Calculated properties

With optB86b-vdW, we obtain for InOF (indium oxide fluoride) (space group Pmmn) a calculated band-gap energy of 1.48 eV. With r2SCAN+rVV10, we obtain for BiSb3Te6 (space group R-3m) a mean atomic volume of 33.4 Å^3/atom. With r2SCAN, we obtain for strontium aluminum thorium oxide (SrAl2ThO6) (space group Cmcm) a mean atomic volume of 10.8 Å^3/atom. Calculations on yttrium copper sulfide (YCuS2) (space group Pnma) with HSE06 yield a calculated band-gap energy of 2.64 eV. Calculations on lanthanum magnesium boride (LaMg34B70) (space group P6/m) with r2SCAN yield a density ρ of 2.80 g/cm^3, a formation energy with respect to competing phases of 38 meV/atom, a cohesive energy of 4.89 eV/atom and a total DOS at the Fermi energy of 0.22 per eV per atom. Calculations on Hf2Ru5Ga2 (space group P-3m1) with r2SCAN yield a formation energy per atom of -0.49 eV/atom. Calculations on zirconium telluride (Zr3Te2) (space group I4/mmm) with LDA yield a mean atomic volume of 23.7 Å^3/atom. With r2SCAN+U, we obtain for HgMoO4 (mercuric molybdate) (space group C2/c) a total magnetic moment per atom of 0.00 μ_B/atom. With HSEsol, we obtain for Cs24Sn7As2Te23 (space group P1) a mean atomic volume of 45.4 Å^3/atom. With r2SCAN, we obtain for a GeSi2N4(10-10) slab (space group R-3) an IP of 5.35 eV. With HSE06 with spin-orbit coupling where it matters, over all directions, we obtain for Y2GeO5 (yttrium oxyorthogermanate) (space group C2/c) (carriers: electrons) a me* of 0.47 m_e. With r2SCAN, we obtain for the (001) surface of GaAl4Cr2V5O18 (space group P-1) an IP of 3.79 eV. Calculations on the (110) surface of Al3VO6 (space group P-1) with r2SCAN+U yield a γ_surf of 1.70 J/m^2. Calculations on Sr16Hf7PoO32 (space group P-1) (without spin polarization) with PBE0 yield a calculated band-gap energy of 4.43 eV. Calculations on tungsten molybdenum oxide (WMoO6) (space group P1) with r2SCAN yield a formation energy per atom of -2.18 eV/atom. With r2SCAN, we obtain for the Ni-Pd compound NiPd2 (space group P-3m1) a mean atomic volume of 13.8 Å^3/atom. With Boltzmann equation in PET-MAD, on a structure that the potential relaxed and DFT didn't, we obtain for OsPt2Sb2As2Te2 (space group Pca21) (temperature: 300) (remark: without scattering by electrons) a BTE-calculated LTC along the b axis at 300 K using a machine-learning force field (MLFF) of 8.51 W m-1 K-1 and a lattice thermal conductivity along [001] at 300 K obtained by solving the BTE with MLIP force constants of 11.76 W m-1 K-1. With r2SCAN, we obtain for AgGaAl2C (space group R-3m) a density ρ of 5.76 g/cm^3, a formation energy with respect to competing phases of 102 meV/atom, a cohesive energy of 4.12 eV/atom and a total DOS at the Fermi energy of 0.20 per eV per atom. With r2SCAN+D4, we obtain for Hf3SbS (space group P4/nmm) a compression modulus of 94 GPa. Calculations on magnesium manganese oxide (Mg13Mn17O48) (space group P-1) with r2SCAN+U yield a maximum magnetic moment on an individual atom of 2.64 μ_B, a magnetisation μ0M of 0.72 T and an energy of the lowest non-ferromagnetic order relative to the ferromagnetic state of 3 meV per magnetic atom. Calculations on Rb6Cu3MnTa2Se4S8 (space group Fddd) with r2SCAN yield a formation energy per atom of -1.14 eV/atom. With r2SCAN, we obtain for Ba2CeYTi2N6 (space group P-1) a mean atomic volume of 16.9 Å^3/atom. With r2SCAN+rVV10, we obtain for cesium scandium telluride (CsScTe4) (space group C2/c) a mean atomic volume of 37.5 Å^3/atom. Calculations on a Heusler Co2FeGe(111) slab (space group Fm-3m) with r2SCAN yield a WF of 4.68 eV.